{"formula": "gaseous YCl2(OiPr)", "case": "name: dichloro(isopropoxo)yttrium", "xc": "binary-encounter-Bethe (BEB) theory on G0W0 levels//ωB97X-D3(BJ)", "remark": "not checked against measurements", "total EI cross section (12 eV) [Å²]": 0.492, "total EI cross section (15 eV) [Å²]": 3.29, "total EI cross section (20 eV) [Å²]": 8.35, "total EI cross section (30 eV) [Å²]": 15.1, "total EI cross section (50 eV) [Å²]": 20.6, "total EI cross section (70 eV) [Å²]": 21.7}
{"formula": "gaseous InF3(SMe2)", "case": "name: (dimethyl sulfide)trifluoroindium", "xc": "binary-encounter-Bethe (BEB) theory on G0W0 levels//ωB97X-D3(BJ)", "remark": "not checked against measurements", "total EI cross section (12 eV) [Å²]": 0.0701, "total EI cross section (15 eV) [Å²]": 0.904, "total EI cross section (20 eV) [Å²]": 3.99, "total EI cross section (30 eV) [Å²]": 9.16, "total EI cross section (50 eV) [Å²]": 14.4, "total EI cross section (70 eV) [Å²]": 16.1}